Computed values

## In3Ag5 [C2/c, #15]
DFT (r2SCAN) results
Ag 4d PDOS per atom integrated over occupied states: 9.8
silver 4d band centre (filled states only, Fermi level at zero): -5.15 eV
In 5s PDOS per atom integrated over occupied states: 1.3
indium 5s band centre (filled states only, Fermi level at zero): -5.81 eV
In 5p PDOS per atom integrated over occupied states: 2.4
indium 5p band centre (filled states only, Fermi level at zero): -3.54 eV

## MnK2Br4 [P2_1/m, #11]
r²SCAN+U+rVV10 results
K 3p PDOS per atom integrated over occupied states: 6.0
centre of gravity of the occupied K 3p states with respect to the top of the valence band: -12.27 eV
Mn 3d PDOS per atom integrated over occupied states: 5.2
centre of gravity of the occupied Mn 3d states with respect to the top of the valence band: -2.82 eV
Br 4p PDOS per atom integrated over occupied states: 5.7
centre of gravity of the occupied Br 4p states with respect to the top of the valence band: -1.48 eV

## CPO-27-Cu (C8H2Cu2O6)
r²SCAN+rVV10 results
Cu 3d PDOS per atom integrated over occupied states: 9.3
centre of gravity of the occupied Cu 3d states with respect to the top of the valence band: -2.45 eV
H 1s PDOS per atom integrated over occupied states: 0.7
centre of gravity of the occupied H 1s states with respect to the top of the valence band: -6.32 eV
C 2p PDOS per atom integrated over occupied states: 2.3
centre of gravity of the occupied C 2p states with respect to the top of the valence band: -5.67 eV

## Ti4La3SrO12 [P1, #1]
r²SCAN+U results
La 5d PDOS per atom integrated over occupied states: 1.1
centre of gravity of the occupied La 5d states with respect to the top of the valence band: -5.36 eV
La 4f PDOS per atom integrated over occupied states: 0.2
centre of gravity of the occupied La 4f states with respect to the top of the valence band: -4.33 eV
Ti 3d PDOS per atom integrated over occupied states: 2.1
centre of gravity of the occupied Ti 3d states with respect to the top of the valence band: -4.12 eV